Calculations on an MFM capacitor at V = 0 (film: Pca21 Hf0.5Zr0.5O2 (001), both electrodes: TiN (111) with Ti termination) (8 cation layers, ordered alloy, rock-salt TiN pseudomorphic to the film, abrupt, single domain, P = 0 for cubic fluorite, electrode metal of the first plane at the top interface substituted by Nb, P pointing away from the top interface) with PBEsol on r2SCAN+rVV10 geometries (remark: the same calculation in HSE06 missed its lab check; the film became distorted at an interface) yield an electron Schottky barrier height with polarization pointing away from the interface of 0.84 eV, an electron barrier height for polarization directed toward the interface of 0.33 eV, a hole Schottky barrier height with polarization pointing away from the interface of 3.17 eV and a Schottky barrier for holes ΦBp (P toward the contact) of 3.68 eV.